First-principles data

Bi3GeSbTe7 (P3m1, trigonal) was studied in optB88-vdW, where its theoretical band gap equals 0.36 eV.